Computed values

LiThAlSi2 in I-4m2, No. 119 by r2SCAN → total DOS at the Fermi energy calculated with SOC 0.31 per eV per atom